{"formula": "ZnEt2 adsorbed on bare 4H-SiC(11-20)", "case": "adsorbed as the whole molecule, 0.93 per square nanometre", "xc": "ωB97M-V//r²SCAN+rVV10", "remark": "the same calculation in r2SCAN+rVV10 missed its lab check; at best metastable, as a reacted form is lower in r2SCAN+rVV10", "Ead (negative values indicate attraction to the surface) [eV]": -3.04}
{"formula": "bilayer of PtSSe (Se-Pt-S from the bottom) on PtSe2 in AbC BaC stacking", "case": "site order bottom to top, uppercase = anion, coherently strained layers", "xc": "rev-vdW-DF2", "remark": "not checked against measurements; sensitive to the choice of valence shells", "energy referenced to the AbC AcB stacking order [meV per unit cell]": -2.26, "interlayer spacing d (between the facing atomic planes) [Å]": 2.864}